[r2SCAN meta-GGA] MgTiIrGa in No. 216, (110) facet, 10.9 Å film: workfunction = 4.00 eV
[r2SCAN meta-GGA] Nb2W2Mo in No. 42, (110) facet, 6.5 Å film: workfunction = 3.95 eV
[r2SCAN meta-GGA] TaNbSn in No. 107, (100) facet, 3.5 Å film: workfunction = 3.78 eV
[HSE06 hybrid DFT] UBC in No. 63, (100) facet, 3.6 Å film (remark: doubtful): workfunction = 3.03 eV
[r²SCAN+SOC] MgNb2Ir2 in P4/mbm, (100) surface, 3.8 Å film: workfunction = 4.24 eV
[r2SCAN meta-GGA] Sc3NiAl5 in No. 189, (10-10) facet, 11.6 Å film: workfunction = 3.77 eV
[HISS] Au8CuIn2 in No. 71, (001) facet, 11.8 Å film: workfunction = 4.51 eV
[HSEsol] TiW3 in No. 71, (010) facet, 8.9 Å film: workfunction = 4.94 eV
[r2SCAN meta-GGA] Pt5NiCu4 in No. 123, (110) facet, 7.7 Å film (remark: doubtful): workfunction = 5.21 eV
[r2SCAN meta-GGA] ordered LaP0.8Sb0.2 in No. 12, (100) facet, 12.4 Å film: workfunction = 2.77 eV
[HSE06 hybrid DFT] PdTe in No. 160, (11-20) facet, 22.1 Å film: workfunction = 4.98 eV
[DFT (PBEsol)] Cu3Si in No. 194, (0001) facet, 8.1 Å film (remark: doubtful): workfunction = 4.84 eV
[r²SCAN+SOC] SrCa2Zn2 in No. 65, (100) facet, 8.8 Å film: workfunction = 2.75 eV
[DFT-LDA] NbSeTe in No. 160, two-dimensional (2D) nanosheet, 2 layers (remark: doubtful): workfunction = 5.48 eV
[optPBE-vdW] Mg2FeGa3 in No. 63, (010) facet, 8.5 Å film: workfunction = 3.96 eV
[r²SCAN+SOC] Pt2Sn3 in No. 167, (11-20) facet, 10.2 Å film: workfunction = 4.28 eV
[r²SCAN+rVV10] Sn2SbSe4 in Fdd2, (100) surface, 10.4 Å film: workfunction = 5.30 eV
[r2SCAN meta-GGA] InBiTe2 in No. 166, (11-20) facet, 6.7 Å film (remark: doubtful): workfunction = 4.17 eV
[DFT-LDA] InNiSb in No. 216, (110) facet, 4.4 Å film (remark: doubtful): workfunction = 4.39 eV
[WC] La2PtAs in No. 63, (001) facet, 8.7 Å film: workfunction = 2.53 eV
[OFR2] La2AlSi in No. 11, (100) facet, 5.8 Å film: workfunction = 3.30 eV
[r²SCAN+SOC] BaIr in No. 194, (11-20) facet, 10.5 Å film: workfunction = 2.39 eV
[WC] Co3Ga, (100) film, about 7 Å thick: workfunction = 4.53 eV
[HSE06 hybrid DFT] Hf2TaMoSi2 in No. 26, (010) facet, 16.5 Å film: workfunction = 4.02 eV
[TM] FePdSb4 in P21/c, (010) surface, 12.7 Å film (remark: doubtful: the cells may differ in a second way, such as a distortion that only some of them made, so their differences needn't come from the stated change): workfunction = 4.27 eV
[r2SCAN meta-GGA] Ti4NiZn in No. 123, (110) facet, 4.2 Å film: workfunction = 4.05 eV
[mBEEF] RuGeSi in P4/nmm, (001) surface, 16.1 Å film: workfunction = 5.01 eV
[HSE06 hybrid DFT] PtNi5 in No. 164, (10-10) facet, 6.6 Å film: workfunction = 4.57 eV
[AM05] YRh2As2 in P4/nmm, (100) surface, 8.3 Å film: workfunction = 3.90 eV
[DFT-LDA] Ta8Pd in No. 139, (100) facet, 4.8 Å film: workfunction = 3.42 eV
[rev-vdW-DF2] VSnS2Se2 in No. 6, two-dimensional (2D) nanosheet, 1 layer (remark: doubtful): workfunction = 5.71 eV
[DFT (PBEsol)] ordered V2In0.5Ga0.5C in No. 187, (11-20) facet, 4.4 Å film: workfunction = 4.23 eV